First-principles data

Crystal	Space group	Case	Method	Remark	Total spin magnetic moment of the cell [μ_B]	Highest spin magnetic moment among all atomic sites [μ_B]
Al₃In₄As₄Sb₃	No. 8	neutral antisite Al on the As sublattice (Al_As) (site 2 of 4), 42 atoms per supercell	DFT (PBEsol)	doubtful: it relaxed to a cell whose proportions differ from the given one's by over 8%	0.659	0.074
SrSeO₃	No. 62	Sb incorporated on the Se sublattice (Sb_Se), 12.5% Sb substitution	r2SCAN+rVV10	-	1	0.218